Relaxed structures from a DFT study of one Ta atom on free-standing monolayer 1H-MoS2 with one S vacancy in the upper face, at 2% biaxial tension

They can include metastable forms and reference structures, such as a clean host or a free molecule. Learned potentials proposed many of the starting structures, and made any amorphous part.

A slab (Mo27S53Ta, net moment 3 μB), relaxed in r2SCAN+rVV10:
81
Lattice="14.5613 8.407 0 -14.5613 8.407 0 0 0 17" pbc="T T F"
S -0.001 16.807 6.79
S -1.623 2.899 6.872
S 1.62 2.9 6.871
S -11.248 8.332 6.869
S 11.246 8.332 6.869
S -4.851 2.803 6.972
S 4.849 2.803 6.972
S -6.462 5.598 6.996
S -3.247 5.612 6.992
S 3.245 5.612 6.992
S 6.46 5.598 6.996
S -0.001 5.671 6.96
S -8.078 8.395 6.985
S -4.854 8.407 7.008
S -1.625 8.429 7.001
S 1.622 8.429 7
S 4.851 8.407 7.007
S 8.076 8.395 6.985
S -6.482 11.195 6.998
S -3.235 11.212 7
S -0.001 11.217 6.996
S 3.233 11.211 7
S 6.48 11.195 6.998
S -4.881 13.979 6.975
S -1.618 14.009 6.957
S 1.616 14.009 6.956
S 4.879 13.979 6.975
Mo -1.637 0.953 8.278
Mo 1.635 0.954 8.277
Mo -0.001 3.772 8.449
Mo -3.223 3.719 8.499
Mo 3.221 3.718 8.499
Mo -8.089 6.527 8.523
Mo -4.853 6.534 8.539
Mo 4.851 6.534 8.539
Mo 8.087 6.527 8.523
Mo -1.621 6.551 8.522
Mo 1.619 6.551 8.522
Mo -9.727 9.329 8.485
Mo -6.482 9.332 8.538
Mo 6.479 9.332 8.537
Mo 9.725 9.329 8.485
Mo -3.239 9.35 8.543
Mo -0.001 9.353 8.538
Mo 3.236 9.35 8.543
Mo -8.103 12.133 8.529
Mo -4.862 12.135 8.53
Mo 4.86 12.135 8.53
Mo 8.101 12.133 8.529
Mo -1.612 12.162 8.524
Mo 1.609 12.162 8.524
Mo -3.238 14.926 8.475
Mo 3.235 14.925 8.475
Mo 0 15.033 8.459
S -1.519 2.689 10.002
S 1.516 2.689 10.001
S -0.001 5.599 10.032
S -11.447 8.397 9.955
S 11.443 8.398 9.955
S -9.735 11.183 10.04
S 9.732 11.183 10.04
S -4.842 14.013 10.045
S 4.839 14.012 10.044
S -1.584 14.094 10.028
S 1.582 14.094 10.028
S -6.473 5.595 10.069
S -3.223 5.577 10.054
S 3.221 5.577 10.054
S 6.47 5.595 10.069
S -8.127 8.401 10.052
S -4.859 8.405 10.076
S -1.619 8.411 10.072
S 1.617 8.411 10.072
S 4.857 8.405 10.076
S 8.124 8.4 10.052
S -6.485 11.203 10.069
S -3.231 11.23 10.071
S -0.001 11.235 10.067
S 3.229 11.23 10.07
S 6.482 11.203 10.069
Ta 0.001 0.513 10.21

A slab (Mo27S53Ta, net moment 3 μB), relaxed in r2SCAN+rVV10:
81
Lattice="14.5613 8.407 0 -14.5613 8.407 0 0 0 17" pbc="T T F"
S -0.012 0.006 6.79
S 1.587 2.91 6.868
S -11.246 8.364 6.871
S -1.727 13.984 6.868
S 1.695 13.963 6.87
S -4.853 2.801 6.995
S -1.626 2.806 6.956
S 4.847 2.801 6.971
S -9.656 5.574 6.959
S -6.456 5.601 6.999
S -3.24 5.605 6.999
S -0.021 5.647 6.974
S 3.226 5.625 6.984
S 6.449 5.606 6.997
S 9.66 5.601 6.973
S -8.084 8.415 6.991
S -4.859 8.408 7.006
S -1.631 8.425 6.997
S 1.612 8.422 6.995
S 4.849 8.41 7.006
S 8.087 8.41 6.999
S 11.317 8.412 6.955
S -6.488 11.206 6.995
S -3.258 11.207 6.984
S -0.003 11.215 6.971
S 3.232 11.199 6.99
S 6.482 11.196 6.999
Mo -12.923 9.35 8.277
Mo 0.003 14.923 8.276
Mo -11.3 6.524 8.449
Mo -1.549 0.893 8.458
Mo -6.467 3.733 8.537
Mo -3.229 3.723 8.523
Mo -0.023 3.75 8.474
Mo 3.211 3.729 8.484
Mo 6.451 3.733 8.527
Mo -8.083 6.537 8.521
Mo -4.851 6.538 8.542
Mo 1.603 6.549 8.522
Mo 4.836 6.538 8.536
Mo 8.073 6.539 8.529
Mo -1.627 6.552 8.529
Mo 11.302 6.551 8.473
Mo -9.735 9.341 8.498
Mo -6.482 9.345 8.538
Mo 3.227 9.347 8.538
Mo 6.473 9.338 8.542
Mo 9.721 9.341 8.523
Mo -3.245 9.356 8.536
Mo -0.008 9.36 8.527
Mo 4.858 12.138 8.521
Mo -4.871 12.151 8.522
Mo -1.624 12.168 8.483
Mo 1.604 12.167 8.498
S -1.569 2.734 10.027
S 1.544 2.707 9.954
S 4.813 2.796 10.039
S -9.718 5.61 10.031
S -0.012 5.595 10.043
S 9.709 5.618 10.043
S -11.479 8.38 10.001
S 11.408 8.398 10.027
S -0.015 11.247 10.038
S -1.572 14.123 9.953
S 1.564 14.157 10.001
S -4.837 2.792 10.066
S -6.473 5.605 10.071
S -3.227 5.592 10.07
S 3.207 5.58 10.05
S 6.454 5.6 10.068
S -8.126 8.412 10.053
S -4.858 8.415 10.075
S -1.623 8.423 10.068
S 1.604 8.415 10.067
S 4.844 8.406 10.075
S 8.105 8.404 10.07
S -6.486 11.217 10.067
S -3.229 11.246 10.05
S 3.213 11.237 10.053
S 6.47 11.21 10.071
Ta -14.12 8.151 10.21

A slab (Mo27S53Ta, net moment 1 μB), relaxed in r2SCAN+rVV10:
81
Lattice="14.5613 8.407 0 -14.5613 8.407 0 0 0 17" pbc="T T F"
S -1.057 13.396 6.539
Ta -1.909 15.476 6.697
S -0.037 0.079 7.014
S 11.035 8.731 7.129
S 1.894 13.865 7.092
S -1.681 2.918 7.22
S 1.618 2.868 7.186
S 9.704 5.684 7.236
S -11.25 8.394 7.164
S -3.253 11.153 7.191
S 4.864 2.82 7.256
S -9.618 5.574 7.301
S -3.257 5.632 7.337
S -0.003 5.642 7.3
S 3.242 5.621 7.308
S 6.455 5.635 7.303
S -8.065 8.408 7.283
S -4.857 8.393 7.301
S -1.603 8.377 7.308
S 1.657 8.367 7.342
S 0.137 11.014 7.258
S 3.317 11.14 7.323
S -6.479 11.219 7.258
S -4.944 2.916 7.367
S -6.469 5.63 7.356
S 4.851 8.41 7.366
S 7.997 8.46 7.352
S 6.474 11.22 7.381
Mo 0.13 14.789 8.308
Mo -1.714 1.005 8.615
Mo -12.936 9.326 8.577
Mo -1.557 12.079 8.617
Mo -11.294 6.531 8.737
Mo -4.824 12.175 8.737
Mo -0.02 3.738 8.772
Mo 3.227 3.722 8.786
Mo 6.473 3.748 8.806
Mo 8.074 6.56 8.839
Mo 11.195 6.769 8.793
Mo -9.711 9.347 8.772
Mo -6.467 9.364 8.818
Mo -3.23 9.35 8.804
Mo 1.675 12.113 8.774
Mo -6.505 3.797 8.926
Mo -3.252 3.767 8.863
Mo -1.621 6.54 8.861
Mo 1.624 6.515 8.864
Mo 4.847 6.528 8.872
Mo -8.081 6.572 8.862
Mo -4.855 6.566 8.882
Mo 0.025 9.285 8.859
Mo 3.242 9.319 8.9
Mo 6.44 9.355 8.923
Mo 9.607 9.442 8.876
Mo 4.862 12.147 8.887
S -1.544 14.109 9.946
S 1.568 2.671 10.237
S -11.445 8.42 10.228
S -3.17 11.285 10.25
S 1.542 14.097 10.188
S -1.565 2.733 10.31
S 11.383 8.547 10.319
S -9.721 11.196 10.324
S -0.014 11.246 10.286
S -6.428 11.251 10.314
S -4.847 13.994 10.336
S -4.87 2.864 10.444
S 3.227 5.54 10.384
S -3.228 5.619 10.415
S -0.003 5.557 10.37
S 6.478 5.585 10.379
S -9.743 5.656 10.369
S -6.486 5.678 10.441
S -1.638 8.42 10.386
S 1.614 8.372 10.425
S 4.834 8.377 10.446
S 8.073 8.407 10.431
S -8.113 8.465 10.359
S -4.847 8.468 10.376
S 3.213 11.229 10.403
S 6.444 11.237 10.461

A slab (Mo27S53Ta, net moment 3 μB), relaxed in r2SCAN+rVV10:
81
Lattice="14.5613 8.407 0 -14.5613 8.407 0 0 0 17" pbc="T T F"
S 1.574 3.386 6.708
S -10.843 8.078 6.71
Ta 1.912 1.105 6.912
S 4.873 2.814 7.059
S -1.702 2.866 7.083
S 3.268 5.731 7.138
S -7.965 8.372 7.138
S 11.242 8.394 7.131
S -1.672 13.945 7.131
S 1.632 13.907 7.084
S -6.447 5.581 7.191
S -3.267 5.64 7.19
S 6.48 5.623 7.172
S 9.699 5.6 7.19
S -0.068 5.731 7.152
S 14.439 8.335 7.153
S -4.836 8.409 7.208
S -1.641 8.442 7.209
S 1.609 8.441 7.191
S 4.864 8.422 7.208
S 8.07 8.397 7.202
S -6.453 11.208 7.172
S -3.255 11.198 7.203
S -0.021 11.187 7.195
S 3.25 11.165 7.19
S 6.49 11.172 7.209
S 9.677 11.203 7.194
S 4.929 13.89 7.152
Mo 3.207 3.785 8.547
Mo -9.681 9.293 8.547
Mo -1.69 1.014 8.584
Mo -0.045 3.784 8.585
Mo 0.031 14.842 8.584
Mo 3.254 14.884 8.586
Mo 6.454 3.727 8.662
Mo -3.254 3.755 8.701
Mo -8.071 6.515 8.697
Mo -4.864 6.543 8.745
Mo 4.861 6.548 8.721
Mo 8.086 6.53 8.732
Mo 11.335 6.544 8.7
Mo -1.652 6.575 8.731
Mo 1.606 6.567 8.697
Mo -6.461 9.343 8.722
Mo -0.009 9.345 8.744
Mo 3.234 9.331 8.745
Mo 9.691 9.33 8.722
Mo -4.864 12.145 8.732
Mo -1.637 12.135 8.723
Mo 1.625 12.118 8.701
Mo 4.868 12.096 8.732
Mo 8.088 12.134 8.744
Mo 6.477 9.326 8.758
Mo -3.247 9.354 8.758
Mo 1.263 0.733 9.093
S 1.562 2.843 10.136
S 4.767 2.753 10.091
S -11.32 8.34 10.135
S -1.582 2.797 10.178
S -0.018 5.585 10.2
S 3.22 5.558 10.195
S 6.458 5.563 10.245
S -8.139 8.417 10.195
S 11.399 8.43 10.209
S -6.516 11.219 10.246
S 1.631 14.045 10.178
S 4.827 14.006 10.201
S -1.563 14.063 10.21
S -6.487 5.604 10.273
S -3.246 5.6 10.271
S 9.725 5.615 10.255
S -4.873 8.414 10.286
S -1.627 8.419 10.292
S 1.609 8.394 10.273
S 4.85 8.388 10.286
S 8.101 8.385 10.284
S -3.25 11.231 10.285
S -0.002 11.224 10.262
S 3.226 11.203 10.272
S 6.478 11.196 10.292
S 9.719 11.201 10.261

A slab (Mo27S53Ta, net moment 1 μB), relaxed in r2SCAN+rVV10:
81
Lattice="14.5613 8.407 0 -14.5613 8.407 0 0 0 17" pbc="T T F"
S -2.433 2.626 6.539
Ta -0.206 2.324 6.697
S -14.476 8.4 7.014
S 2.042 2.893 7.129
S 11.059 8.243 7.092
S -3.278 5.649 7.191
S 0.07 5.57 7.236
S -11.195 8.405 7.22
S -1.668 13.954 7.164
S 1.673 13.98 7.187
S -9.675 5.59 7.301
S -6.507 5.608 7.308
S -8.057 8.413 7.337
S -4.866 8.418 7.301
S -1.608 8.41 7.258
S 1.651 8.408 7.304
S 7.988 8.372 7.323
S -3.249 11.189 7.283
S 0.009 11.194 7.257
S 3.246 11.197 7.308
S 6.416 11.197 7.342
S 9.469 11.19 7.258
S -4.927 13.951 7.301
S 6.478 5.599 7.381
S 3.326 5.66 7.352
S 4.856 8.409 7.366
S -9.565 11.232 7.367
S -6.453 11.195 7.356
Mo 12.741 9.308 8.308
Mo -3.323 3.718 8.617
Mo -12.836 9.39 8.614
Mo -0.018 14.949 8.577
Mo -1.606 6.499 8.737
Mo -3.26 14.924 8.737
Mo 0.263 3.736 8.793
Mo -4.85 6.531 8.804
Mo 1.643 6.544 8.839
Mo -11.315 6.556 8.773
Mo -3.22 9.327 8.818
Mo 0.008 9.335 8.806
Mo 9.651 9.308 8.774
Mo -1.612 12.145 8.772
Mo 1.608 12.16 8.787
Mo 3.372 3.775 8.875
Mo -8.088 6.542 8.861
Mo 8.087 6.531 8.887
Mo 4.88 6.561 8.923
Mo -9.674 9.341 8.863
Mo -6.449 9.329 8.883
Mo 6.449 9.348 8.9
Mo 3.229 9.354 8.872
Mo -8.022 12.143 8.926
Mo -4.831 12.121 8.862
Mo 4.829 12.152 8.865
Mo 8.027 12.152 8.859
S -1.572 2.691 9.945
S -3.205 5.511 10.25
S 11.436 8.432 10.188
S -1.548 14.11 10.229
S 1.527 14.123 10.237
S 1.709 2.684 10.318
S -4.816 2.797 10.286
S -0.02 5.609 10.336
S -1.605 8.35 10.314
S -11.414 8.398 10.31
S -0.006 11.229 10.325
S -9.748 5.633 10.37
S -6.452 5.617 10.386
S 3.243 5.621 10.431
S -8.083 8.395 10.415
S -4.806 8.372 10.376
S 1.596 8.412 10.379
S 4.836 8.44 10.446
S 8.117 8.419 10.403
S -9.647 11.194 10.444
S -6.403 11.187 10.441
S -3.176 11.202 10.359
S 6.442 11.231 10.426
S 3.183 11.251 10.384
S -4.793 14.018 10.368
S 6.508 5.616 10.461

A slab (Mo27S53Ta, net moment 3 μB), relaxed in r2SCAN+rVV10:
81
Lattice="14.5613 8.407 0 -14.5613 8.407 0 0 0 17" pbc="T T F"
S 2.167 13.532 6.589
S -11.531 8.284 6.871
S -0.245 0.406 6.996
S 4.801 2.79 7.043
S 1.582 2.932 6.985
S -1.717 3.053 6.997
S -8.114 8.374 7.041
S 5.106 13.863 6.986
S -6.416 5.566 7.128
S 3.228 5.62 7.116
S 6.445 5.593 7.122
S 9.658 5.584 7.094
S -3.268 5.69 7.116
S -0.018 5.69 7.098
S -4.878 8.422 7.091
S -1.635 8.431 7.102
S 1.638 8.395 7.124
S 3.364 11.024 7.082
S -6.504 11.204 7.078
S -3.237 11.241 7.111
S -0.032 11.165 7.053
S 4.896 8.357 7.163
S 8.107 8.397 7.191
S 11.225 8.403 7.161
S 6.551 11.12 7.155
S 9.702 11.19 7.185
S -1.382 14.183 7.372
Mo 0.934 15.299 7.436
Mo 1.462 1.101 8.445
Mo 3.429 14.771 8.369
Mo -9.8 9.291 8.507
Mo 1.679 12.029 8.473
Mo -1.768 1.254 8.568
Mo 3.188 3.721 8.604
Mo -0.04 3.807 8.594
Mo -8.061 6.51 8.61
Mo -6.523 9.335 8.6
Mo 0 9.343 8.635
Mo -3.266 9.357 8.632
Mo -8.141 12.103 8.611
Mo -4.896 12.136 8.637
Mo 4.923 12.08 8.629
Mo -3.269 3.85 8.666
Mo 1.609 6.547 8.657
Mo 4.842 6.501 8.681
Mo 8.063 6.496 8.68
Mo -4.865 6.582 8.661
Mo -1.639 6.592 8.652
Mo 3.269 9.277 8.683
Mo 6.491 9.292 8.726
Mo 9.715 9.323 8.739
Mo -1.602 12.107 8.675
Mo 8.106 12.125 8.705
Mo -3.353 14.856 8.709
Ta -0.765 15.731 9.291
S 1.426 14.197 9.545
S -11.489 8.305 9.904
S 1.527 2.764 10.131
S -8.198 8.411 10.096
S -9.779 11.105 10.1
S 0.06 11.229 10.135
S 3.229 11.215 10.135
S 4.855 13.983 10.124
S -4.833 2.824 10.243
S -1.634 2.946 10.197
S 6.434 5.526 10.197
S -6.476 5.629 10.201
S -0.018 5.634 10.176
S 3.203 5.552 10.187
S -3.255 5.695 10.214
S 1.601 8.399 10.201
S 4.855 8.351 10.248
S 11.529 8.361 10.222
S -4.908 8.453 10.171
S -1.636 8.451 10.18
S -6.532 11.176 10.151
S -3.266 11.187 10.172
S 6.482 11.184 10.235
S -4.944 13.95 10.232
S 8.106 8.351 10.26
S -1.816 13.864 10.411

A slab (Mo27S53Ta, net moment 3 μB), relaxed in r2SCAN+rVV10:
81
Lattice="14.5613 8.407 0 -14.5613 8.407 0 0 0 17" pbc="T T F"
S -1.64 2.997 6.846
S 1.613 3.049 6.812
S -0.002 0.149 6.894
S -0.021 5.776 6.935
S -1.97 13.881 6.909
S 1.899 13.949 6.942
S 9.411 5.445 6.953
S -6.397 5.541 7.032
S 6.357 5.556 7.025
S -3.247 5.66 6.99
S 3.218 5.688 6.979
S -11.375 8.326 7.025
S -8.143 8.349 7.037
S -4.918 8.387 7.022
S 4.885 8.412 7.025
S -1.655 8.486 6.994
S 1.619 8.498 6.992
S -6.603 11.115 7.029
S 6.574 11.118 7.037
S 9.755 11.135 7.031
S -9.769 11.155 7.007
S -3.359 11.163 7.028
S 3.306 11.196 7.029
S -0.027 11.292 7.011
S 5.103 13.853 6.954
S 11.398 8.313 7.064
S 8.129 8.351 7.053
Mo -1.5 1.283 8.429
Mo 1.536 1.33 8.38
Mo -0.013 3.904 8.441
Mo -3.204 3.786 8.519
Mo 3.19 3.805 8.497
Mo -1.63 6.618 8.514
Mo 1.595 6.626 8.509
Mo -9.779 9.294 8.55
Mo -0.019 9.412 8.529
Mo -1.73 12.095 8.546
Mo 1.661 12.136 8.541
Mo 3.604 14.687 8.547
Ta -1.28 15.456 8.53
Mo 1.315 15.641 8.486
Mo 6.362 3.68 8.566
Mo -8.007 6.461 8.575
Mo -4.837 6.533 8.56
Mo 7.958 6.455 8.577
Mo 4.801 6.552 8.556
Mo -6.551 9.276 8.577
Mo -3.309 9.327 8.552
Mo 6.523 9.284 8.584
Mo 9.781 9.274 8.574
Mo 3.265 9.35 8.551
Mo -5.027 12.056 8.572
Mo 4.988 12.065 8.573
Mo 8.169 12.077 8.578
Mo -3.665 14.686 8.555
S 1.529 2.959 10.045
S -0.014 5.712 10.036
S -11.612 8.369 9.979
S 11.618 8.351 9.996
S -4.757 2.747 10.091
S 4.733 2.759 10.075
S -1.534 2.953 10.065
S -6.385 5.549 10.114
S -3.202 5.638 10.073
S 3.171 5.648 10.064
S 6.338 5.553 10.111
S 8.142 8.343 10.112
S -8.172 8.351 10.106
S -4.897 8.382 10.108
S 4.856 8.401 10.106
S -1.633 8.46 10.067
S 1.599 8.467 10.064
S -6.609 11.121 10.118
S 6.571 11.124 10.126
S -3.337 11.157 10.086
S 3.277 11.193 10.081
S -0.022 11.268 10.065
S 1.807 13.963 10.104
S 9.431 5.451 10.188
S -1.917 13.872 10.18
S 5.072 13.866 10.183

A slab (Mo27S53Ta, net moment 3 μB), relaxed in r2SCAN+rVV10:
81
Lattice="14.5613 8.407 0 -14.5613 8.407 0 0 0 17" pbc="T T F"
S -2.243 13.487 6.564
S 11.503 8.295 6.967
S 0.226 0.372 7.086
S -4.822 2.788 7.141
S -1.596 2.913 7.092
S 1.713 3.009 7.145
S 9.402 5.451 7.07
S 8.078 8.37 7.138
S 0.021 11.151 7.119
S -9.673 5.594 7.189
S -6.46 5.586 7.215
S -3.242 5.61 7.213
S 6.376 5.568 7.229
S 0.004 5.663 7.208
S 3.24 5.67 7.232
S -11.235 8.438 7.246
S -1.656 8.378 7.213
S 1.617 8.415 7.202
S 4.847 8.415 7.195
S -3.396 11.003 7.164
S -6.58 11.116 7.242
S 3.217 11.236 7.195
S 6.476 11.203 7.175
S 4.84 2.797 7.283
S -4.912 8.346 7.251
S -8.112 8.392 7.274
S 1.397 14.174 7.422
Ta -0.986 15.203 7.493
Mo -1.699 12.04 8.52
Mo -3.491 14.757 8.455
Mo -1.483 1.08 8.551
Mo 9.775 9.282 8.596
Mo 1.734 1.191 8.704
Mo -3.205 3.715 8.703
Mo 0.025 3.783 8.713
Mo 8.021 6.503 8.707
Mo -0.024 9.342 8.716
Mo 6.491 9.335 8.698
Mo 3.238 9.361 8.731
Mo -4.954 12.074 8.71
Mo 1.571 12.111 8.739
Mo 4.863 12.143 8.727
Mo 8.117 12.101 8.706
Mo 6.434 3.72 8.802
Mo 3.253 3.832 8.79
Mo -11.226 6.488 8.784
Mo -8.076 6.497 8.771
Mo -4.858 6.494 8.775
Mo -1.626 6.536 8.757
Mo 1.615 6.58 8.762
Mo 4.833 6.577 8.77
Mo -9.708 9.337 8.827
Mo -6.504 9.287 8.812
Mo -3.287 9.269 8.769
Mo 0.73 15.713 9.265
S -1.477 14.182 9.645
S 11.453 8.286 9.993
S -1.556 2.75 10.237
S 8.171 8.408 10.189
S 9.756 11.097 10.192
S -3.237 11.222 10.2
S -0.092 11.246 10.197
S 6.499 11.181 10.243
S -4.894 13.965 10.219
S 1.615 2.91 10.319
S -6.453 5.523 10.291
S -3.223 5.547 10.286
S -0.005 5.621 10.285
S 6.448 5.627 10.306
S 3.228 5.688 10.329
S -4.869 8.349 10.337
S -11.445 8.385 10.307
S -1.618 8.401 10.29
S 1.604 8.457 10.276
S 4.877 8.458 10.273
S -6.497 11.177 10.323
S 3.222 11.209 10.259
S 4.913 13.963 10.314
S 4.832 2.821 10.352
S -8.107 8.35 10.351
S 1.77 13.929 10.436

A slab (Mo27S53Ta, net moment 3 μB), relaxed in r2SCAN+rVV10:
81
Lattice="14.5613 8.407 0 -14.5613 8.407 0 0 0 17" pbc="T T F"
S -1.59 13.171 6.3
S 11.312 8.383 7.315
S -0.01 0.144 7.396
S -3.369 11.109 7.421
S 0.134 11.111 7.425
S -4.877 2.822 7.491
S -1.65 2.842 7.452
S 1.65 2.841 7.466
S 4.842 2.817 7.534
S -9.652 5.599 7.501
S -6.457 5.611 7.51
S -3.24 5.604 7.504
S -0.003 5.592 7.511
S 3.219 5.615 7.528
S 6.399 5.605 7.536
S 9.566 5.631 7.511
S -11.241 8.42 7.488
S -8.082 8.415 7.522
S -4.881 8.38 7.504
S -1.625 8.375 7.491
S 1.632 8.378 7.513
S 4.834 8.406 7.53
S 8.03 8.4 7.525
S -6.533 11.204 7.516
S 3.262 11.217 7.514
S 6.465 11.211 7.514
S 1.59 14.115 7.611
Ta -1.423 15.014 7.567
Mo -1.617 12.078 8.729
Mo 12.878 9.362 8.901
Mo -6.476 3.746 9.041
Mo -3.244 3.734 9.028
Mo -0.005 3.699 9.019
Mo -1.625 6.524 9.043
Mo -12.875 9.335 8.97
Mo -3.258 9.321 9.014
Mo 0.004 9.324 9.018
Mo 9.688 9.36 9.007
Mo 1.641 12.136 9.028
Mo -4.897 12.15 9.007
Mo 6.436 3.743 9.075
Mo 3.225 3.75 9.058
Mo -11.211 6.53 9.068
Mo -8.057 6.54 9.056
Mo -4.845 6.532 9.053
Mo 1.603 6.528 9.062
Mo 4.809 6.544 9.081
Mo 7.987 6.533 9.084
Mo 11.023 6.709 9.084
Mo -6.476 9.335 9.055
Mo 3.229 9.344 9.059
Mo -9.69 9.356 9.065
Mo 6.448 9.353 9.06
Mo 4.871 12.155 9.057
Mo 0.522 15.424 9.333
S -1.513 14.194 9.893
S -3.17 11.274 10.438
S -1.6 2.724 10.531
S -0.066 11.269 10.453
S 1.589 2.73 10.558
S 4.832 2.809 10.611
S -9.633 5.601 10.609
S -6.449 5.601 10.593
S -3.227 5.585 10.587
S -0.019 5.564 10.575
S 3.194 5.601 10.617
S 6.401 5.6 10.631
S 9.602 5.554 10.631
S -11.342 8.399 10.589
S -8.078 8.41 10.602
S -4.843 8.412 10.585
S -1.628 8.414 10.561
S 1.593 8.414 10.586
S 4.832 8.424 10.607
S 8.078 8.432 10.583
S 11.327 8.5 10.585
S -6.469 11.207 10.578
S 3.23 11.213 10.586
S 6.477 11.219 10.593
S 9.696 11.203 10.562
S 1.779 13.992 10.7

A slab (Mo27S53Ta, net moment 3 μB), relaxed in r2SCAN+rVV10:
81
Lattice="14.5613 8.407 0 -14.5613 8.407 0 0 0 17" pbc="T T F"
S -1.632 13.507 5.861
Ta -1.524 14.882 7.541
S -1.632 2.799 7.945
S 11.38 8.351 7.909
S 14.551 8.408 7.917
S 1.644 2.789 7.964
S 4.859 2.809 8.019
S -6.475 5.62 8.001
S -3.238 5.614 7.996
S 0.003 5.614 7.99
S 3.239 5.607 8.012
S 6.478 5.604 8.032
S -11.322 8.42 7.981
S -8.094 8.419 8.015
S -4.849 8.432 8.019
S -1.62 8.432 8.012
S 1.611 8.426 8.015
S 4.85 8.406 8.02
S 8.08 8.39 8.014
S -6.47 11.215 8.035
S 3.218 11.218 8.02
S 6.462 11.211 8.003
S 9.703 11.21 7.99
S -3.214 11.268 8.039
S -0.025 11.263 8.03
S 4.835 14.018 8.002
S -4.835 14.005 8.06
S 1.519 14.028 8.053
Mo -1.587 0.938 9.454
Mo 1.586 0.914 9.473
Mo -6.472 3.741 9.526
Mo -3.229 3.725 9.516
Mo 0.002 3.705 9.493
Mo 3.227 3.727 9.541
Mo -8.099 6.544 9.539
Mo -4.851 6.545 9.54
Mo -1.618 6.542 9.533
Mo 1.614 6.541 9.539
Mo -11.349 6.553 9.537
Mo -9.724 9.347 9.547
Mo 6.475 9.345 9.546
Mo 9.721 9.334 9.513
Mo 4.847 12.151 9.543
Mo 6.466 3.736 9.568
Mo 4.849 6.538 9.558
Mo 8.089 6.539 9.579
Mo 11.303 6.578 9.626
Mo -6.478 9.344 9.559
Mo 3.233 9.348 9.553
Mo -3.227 9.365 9.558
Mo -0.008 9.364 9.554
Mo -4.852 12.149 9.575
Mo -1.605 12.218 9.568
Mo 1.607 12.153 9.567
Mo 0.063 15.074 9.664
S -1.572 2.745 11.03
S 1.568 2.734 11.042
S 4.835 2.8 11.092
S -9.72 5.619 11.071
S -6.473 5.606 11.069
S -3.228 5.591 11.065
S -0.004 5.574 11.051
S 3.217 5.597 11.083
S 6.459 5.607 11.105
S -11.414 8.415 11.054
S -8.108 8.403 11.086
S -4.847 8.411 11.087
S -1.616 8.408 11.082
S 1.61 8.411 11.082
S 4.856 8.413 11.088
S 8.116 8.429 11.081
S 11.401 8.472 11.065
S -6.478 11.201 11.104
S -3.206 11.241 11.099
S -0.016 11.236 11.101
S 3.239 11.215 11.091
S 6.475 11.221 11.073
S 9.711 11.199 11.051
S -4.879 13.988 11.139
S 1.645 14.028 11.117
S -1.585 14.107 11.102

A slab (Mo27S53Ta, net moment 3 μB), relaxed in r2SCAN+rVV10:
81
Lattice="14.5613 8.407 0 -14.5613 8.407 0 0 0 17" pbc="T T F"
S -0.003 6.127 6.667
S 1.542 3.187 6.774
S 11.185 8.329 6.827
S -1.675 2.73 6.862
S -6.421 5.566 6.94
S 9.602 5.583 6.926
S -3.228 5.652 6.877
S -4.85 8.435 6.915
S -1.632 8.654 6.896
S -6.54 11.206 6.948
S 9.703 11.182 6.917
S -3.283 11.278 6.931
S -1.697 13.988 6.866
S 3.23 5.622 7.014
S 6.383 5.59 6.988
S -8.077 8.361 6.983
S 4.808 8.413 7.02
S 8.02 8.371 6.951
S 1.655 8.581 6.989
S -9.792 11.142 7.028
S 6.496 11.149 6.979
S 0.05 11.334 7.005
S 3.225 11.267 7.042
S 4.994 13.907 6.965
S -14.513 8.406 7.103
S 1.689 14.049 7.086
S -11.312 8.265 7.235
Mo -0.254 4.347 8.113
Mo -3.217 3.733 8.409
Mo -4.812 6.548 8.441
Mo 11.24 6.508 8.445
Mo -1.649 6.78 8.373
Mo 12.706 9.143 8.409
Ta 0.471 2.022 8.507
Mo 3.169 3.714 8.533
Mo 6.416 3.714 8.514
Mo -7.987 6.469 8.52
Mo 8.025 6.516 8.497
Mo 1.594 6.684 8.457
Mo -6.449 9.329 8.475
Mo 6.462 9.303 8.527
Mo 9.666 9.296 8.461
Mo -3.265 9.432 8.46
Mo -0.01 9.471 8.514
Mo 4.932 12.091 8.548
Mo 8.137 12.104 8.486
Mo -4.916 12.153 8.474
Mo -1.662 12.194 8.489
Mo -0.19 14.892 8.471
Mo 4.8 6.542 8.554
Mo -9.606 9.282 8.597
Mo 3.24 9.412 8.573
Mo 1.637 12.229 8.59
Mo 3.543 14.76 8.624
Mo -12.824 8.216 9.059
S -1.487 2.719 9.859
S -3.169 5.64 9.93
S -0.081 5.803 9.918
S -4.781 2.784 9.985
S -6.347 5.566 10.021
S 3.123 5.591 10.041
S 9.643 5.588 10.014
S 11.232 8.321 10.033
S -4.823 8.411 9.994
S 8.078 8.374 10.038
S -1.661 8.537 10.005
S -6.498 11.194 10.02
S -3.289 11.259 10.017
S -1.729 14.042 10.041
S 6.428 5.581 10.059
S -7.942 8.361 10.061
S 4.838 8.408 10.094
S 1.59 8.491 10.06
S 6.555 11.149 10.062
S -9.722 11.195 10.072
S -0.03 11.312 10.071
S 3.256 11.272 10.117
S 5.096 13.854 10.148
S 1.534 14.357 10.118
S 1.836 2.133 10.333
S -10.845 8.109 10.331
